Simulation summary

HISS gives an undercoordinated Si site (one dangling bond, three bonds to C) occupied by Sb instead of Si near the interface of SiO2 on {0001}-oriented 4H-SiC (0.8 Å into the 4H-SiC from interface 1, the Si face, (0001), of 4H-SiC against SiO2) (remark: one site in one model; the same calculation in HSE06 missed its lab check) a transition level above valence band of 4H-SiC (+1/0) of 0.65 eV.